First-principles data

Formula & Symmetry & Case & Method & Remark & Result & measured \\
\hline
MgRh$_4$Ga$_3$ & Cmmm & - & r2SCAN & - & density of states within about 0.2 eV of the Fermi energy 0.177 states/eV per atom & - \\
Ru$_2$Pt$_2$PdMn$_2$Ni & C2/m & - & r2SCAN+rVV10 & doubtful & density of states within about 0.2 eV of the Fermi energy 0.994 states/eV per atom; spin polarization around the Fermi energy 35.52 %; largest single-site spin moment (m$_{max}$) 3.697 μ_B & - \\
Nb$_8$Re & I4/mmm & - & SCAN+rVV10 & - & density of states within about 0.2 eV of the Fermi energy 1.077 states/eV per atom & - \\
MnFe$_2$Al$_3$ & Cmmm & at 2 GPa & PBEsol & - & density of states within about 0.2 eV of the Fermi energy 0.882 states/eV per atom; spin polarization around the Fermi energy -65.84 %; largest single-site spin moment (m$_{max}$) 2.252 μ_B; magnetocrystalline anisotropy energy E$_{MCA}$ (positive favors an easy axis) -0.013 meV atom⁻¹; magnetocrystalline anisotropy energy density (positive for an easy axis) -0.174 MJ/m³; m$_L$ (most magnetic element) 0.033 μ_B & - \\
SiMnSe$_4$ & C2/m & on the lattice of TiMnSe4 & rVV10 & - & density of states within about 0.2 eV of the Fermi energy 0.241 states/eV per atom; spin polarization around the Fermi energy -0.94 %; Voigt–Reuss–Hill shear modulus 15.08 GPa; E$_{VRH}$ 39.19 GPa; largest single-site spin moment (m$_{max}$) 2.864 μ_B; ν (Hill average) 0.299 & - \\
RhAu$_5$ & C2/m & - & LAK & - & density of states within about 0.2 eV of the Fermi energy 0.601 states/eV per atom & - \\
hexagonal GST & - & +4.5% shear strain between [1-100] and [0001] & BEEF-vdW & doubtful: the k-mesh, or the interpolation on it, may be too coarse & density of states within about 0.2 eV of the Fermi energy 0.127 states/eV per atom & - \\
CaHgGe & P6$_3$/mmc & - & HSE06 & - & density of states within about 0.2 eV of the Fermi energy 0.085 states/eV per atom & - \\
Sr$_2$PtPdPb$_4$ & Amm2 & - & r2SCAN & - & density of states within about 0.2 eV of the Fermi energy 0.362 states/eV per atom & - \\
L12 Fe$_3$Pt & Pm$\bar{3}$m & +4.5% uniaxial strain along [110] & v2-sregTM & doubtful: the cells may differ in a second way, such as a distortion that only some of them made, so their differences needn't come from the stated change & density of states within about 0.2 eV of the Fermi energy 0.757 states/eV per atom & - \\
Ru5Ge & Cmmm & +1.5% shear strain between [001] and [100] & optPBE-vdW & - & density of states within about 0.2 eV of the Fermi energy 1.097 states/eV per atom & - \\
Pt$_6$NiBi & P4/mmm & - & AM05 & - & density of states within about 0.2 eV of the Fermi energy 1.419 states/eV per atom; spin polarization around the Fermi energy -45.45 %; largest single-site spin moment (m$_{max}$) 0.746 μ_B & - \\
Fe3Co3Pt2 & Fmmm & -2.25% biaxial strain in the (010) plane & HSE06 & doubtful: the cells may be in different spin or electronic states, so their differences needn't come from the stated change & density of states within about 0.2 eV of the Fermi energy 0.321 states/eV per atom; spin polarization around the Fermi energy -50.00 %; largest single-site spin moment (m$_{max}$) 3.353 μ_B & - \\
MnNiSeS & Pmm2 & -1% uniaxial strain along [010] & r2SCAN-L & - & density of states within about 0.2 eV of the Fermi energy 0.523 states/eV per atom; avg. Fermi velocity v$_F$ 3.133 10⁵ m/s & - \\
Co$_3$RuNi$_4$ & P4/mmm & - & PBEsol & - & density of states within about 0.2 eV of the Fermi energy 1.320 states/eV per atom; spin polarization around the Fermi energy -55.42 %; largest single-site spin moment (m$_{max}$) 1.706 μ_B & - \\
hcp indium & P6$_3$/mmc & - & PBEsol & - & density of states within about 0.2 eV of the Fermi energy 0.457 states/eV per atom; avg. Fermi velocity v$_F$ 13.77 10⁵ m/s; Voigt–Reuss–Hill shear modulus 3.20 GPa; E$_{VRH}$ 9.38 GPa; E − E(I4/mmm) 5.21 meV atom⁻¹; ν (Hill average) 0.464 & In (A6, I4/mmm): shear modulus 3.68 GPa; In (tetragonal): Poisson's ratio 0.45 (polycrystal, derived from measured elastic moduli); In (tetragonal, I4/mmm): Young's modulus 10.79 GPa \\
Nb$_2$TaV$_2$Al & C2/m & +4.5% shear strain between [001] and [010] & SOGGA & - & density of states within about 0.2 eV of the Fermi energy 0.943 states/eV per atom; E(ε) − E(0) 7.524 meV atom⁻¹; σ$_{shear}$ 3.407 GPa & - \\
Ca2Co2CuO5 & Amm2 & +2% biaxial strain in the (001) plane & PBEsol & doubtful & density of states within about 0.2 eV of the Fermi energy 0.698 states/eV per atom; spin polarization around the Fermi energy -57.22 % & - \\
Mn$_3$Fe$_2$Co$_2$ & R3m & +1% biaxial strain in the (0001) plane, other dimensions held & HSE06 & - & density of states within about 0.2 eV of the Fermi energy 0.850 states/eV per atom; E(ε) − E(0) 4.971 meV atom⁻¹; average in-plane normal stress (+ tensile, − compressive) 7.840 GPa & - \\
LuPt$_2$Ni & P4/mmm & - & PBEsol+SOC & - & density of states within about 0.2 eV of the Fermi energy 0.791 states/eV per atom; largest single-site spin moment (m$_{max}$) 0.300 μ_B; magnitude of the largest atomic orbital magnetic moment 0.020 μ_B & - \\
TiRu$_5$Al$_4$ & P4/mmm & at 10 GPa & PBEsol & - & density of states within about 0.2 eV of the Fermi energy 0.718 states/eV per atom & - \\
GdPd3B & Pm-3m & - & EV93 & - & density of states within about 0.2 eV of the Fermi energy 0.677 states/eV per atom; spin polarization around the Fermi energy -3.06 % & - \\
Ni$_7$GeAs$_2$ & I4/mmm & - & LDA & - & density of states within about 0.2 eV of the Fermi energy 0.473 states/eV per atom & - \\
ScAuSn & P$\bar{6}$m2 & - & r2SCAN & - & density of states within about 0.2 eV of the Fermi energy 0.468 states/eV per atom; avg. Fermi velocity v$_F$ 5.376 10⁵ m/s; E − E(P$\bar{6}$2m) 6.99 meV atom⁻¹ & - \\
HfTiMo$_2$N$_2$ & Pm & +4.5% shear strain between [001] and [010] & LAK & - & density of states within about 0.2 eV of the Fermi energy 0.422 states/eV per atom & - \\
NbV2S5Se & P3m1 & - & HSE06 & - & density of states within about 0.2 eV of the Fermi energy 0.208 states/eV per atom; spin polarization around the Fermi energy 37.65 %; largest single-site spin moment (m$_{max}$) 1.212 μ_B & - \\
Hf8Cr & I4/mmm & - & HSE06 & - & density of states within about 0.2 eV of the Fermi energy 0.972 states/eV per atom & - \\
Al4W5 & P-3m1 & - & r2SCAN & - & density of states within about 0.2 eV of the Fermi energy 0.727 states/eV per atom & - \\
AuSi$_2$ & I4/mmm & - & r2SCAN & - & density of states within about 0.2 eV of the Fermi energy 0.457 states/eV per atom; avg. Fermi velocity v$_F$ 9.932 10⁵ m/s; E − E(Pbca) 477.3 meV atom⁻¹ & - \\
YSc2Pd3 & P4/mmm & - & PBEsol & - & density of states within about 0.2 eV of the Fermi energy 0.673 states/eV per atom & - \\
HfZr3Si2Ge2 & Pm & on the lattice of HfTi3Si2Ge2 & PBEsol & - & density of states within about 0.2 eV of the Fermi energy 0.215 states/eV per atom & - \\
WTiS$_2$Se$_2$ & P3m1 & on the lattice of WZrS2Se2 & r2SCAN+rVV10 & - & density of states within about 0.2 eV of the Fermi energy 0.402 states/eV per atom & - \\